DFT (r2SCAN) gives Cu3Ni4Ge (Pmma, #51) a plasma frequency of 4.26 eV, an rms electron group velocity at EF of 4.05 ×10⁵ m/s, an electrical resistivity times electron MFP of 11.4 ×10⁻¹⁶ Ω m², a lowest plasma frequency ωp of 4.01 eV, a maximum Drude plasma frequency of 4.49 eV and a ρ × λ (best axis) of 10.1 ×10⁻¹⁶ Ω m².